First-principles data

ordered Li0.5Na1.5O in R-3m | HSE | computed smallest direct gap: 2.331 eV
SnWO5 in I4mm | WC | computed smallest direct gap: 1.811 eV